DFT-PBEsol gives AlGa3Sb3Bi (Pmm2) a bulk modulus B of 49 GPa.